At the r²SCAN+rVV10 level, one H2O molecule in densified amorphous SiO2 (at one cell's lowest site, centred 2.06 Å from the nearest atom of the undisturbed glass, closest contact H to O 1.47 Å, at rest) (remark: the glass is a bond-switching model) shows a Bader charge of the molecule of -0.03 e, a longest bond length in the molecule of 0.998 Å, a largest displacement of an atom of the glass of 0.32 Å and a strain energy of the glass of 1.30 eV.